Calculated properties

crystal  space group  system  method  result
orthorhombic MoAs2O6  Aea2, No. 41  -  G₀W₀@r²SCAN  calculated G0W0 band gap 3.33 eV
Li2HgHfF8  I-4  -  r2SCAN  formation energy -3.19 eV per atom
hexagonal lanthanum gold oxide (LaAuO2)  P63/mmc, No. 194  (21-30)-oriented surface  r2SCAN  surface energy per unit area 0.74 J m⁻²
delafossite GaCuO2  -  neutral O vacancy defect (VO)  r2SCAN  net magnetic moment of the vacancy supercell relative to the pristine supercell 0.00 μ_B